* cubic Zr3SnO8 (space group P-43m, cubic), zirconium 3d core state, reference: zirconium, in space group 194: r2SCAN E_B referred to the valence-band maximum (VBM) 179.66 eV, binding energy shift ΔE_B 0.86 eV, initial-state shift -1.17 eV, BE shift due to core-hole screening 2.03 eV
* Sc2Se2S (space group Immm): r2SCAN single-axis rms displacement u_rms (Sc, 0 K) 0.047 Å, single-axis rms displacement u_rms (Se, 0 K) 0.041 Å, single-axis rms displacement u_rms (S, 0 K) 0.055 Å
* rock salt titanium monocarbide (space group Fm-3m, cubic), titanium 2p3/2 core state: HSE06 core-electron binding energy (CEBE) measured from the Fermi level 454.52 eV
* soluble anhydrite (calcium sulphate) (space group P6_422, hexagonal), absolute temperature 600 K: r2SCAN phonon frequency below which 50% of the heat is carried 59 cm⁻¹, phonon frequency below which 90% of the heat is carried 193 cm⁻¹
* orthorhombic CdAsP (space group I2_12_12_1, orthorhombic): r2SCAN high-frequency dielectric constant 11.0, ε_ion 4.57, index of refraction 3.32, n_max − n_min 0.425, optical reflectivity at photon energies below E_g 0.288, electronic contribution to the polarizability 13.2 Å³ per formula unit
* orthorhombic MoNi3 (space group Pmmn, orthorhombic): r2SCAN average linear CTE at 100 K 4.8 ppm/K, average linear CTE at 200 K 7.9 ppm/K, average linear CTE at room temperature 8.8 ppm/K, average linear CTE at 400 K 9.1 ppm/K, average linear CTE at 500 K 9.3 ppm/K, average linear CTE at 700 K 9.5 ppm/K
* α-tungsten disilicide: r2SCAN thermal expansion coefficient along the a axis at room temperature 6.0 ppm/K, coefficient of linear thermal expansion (CLTE) parallel to b at room temperature 6.0 ppm/K, α_c(300 K) 7.1 ppm/K [experimental value: linear thermal expansion coefficient = 7.5 10⁻⁶/K (tetragonal, single crystal, in the basal plane, 293 to 1073 K), linear thermal expansion coefficient = 9.7 10⁻⁶/K (tetragonal, single crystal, along c, 293 to 1073 K)]
* orthorhombic gallium tantalate (GaTaO4) (space group Pnc2, orthorhombic): r2SCAN elastic stiffness C44 73.8 GPa, elastic stiffness C55 67.1 GPa, elastic stiffness C66 110 GPa